Computed values

* 9R-MnBaO3: r2SCAN+U mass density 6.15 g/cm3, energy above the convex hull of competing phases -27 meV/atom [experiment: MnBaO3 (β, hexagonal, P63/mmc): density = 6.11 g/cm³ (X-ray density)]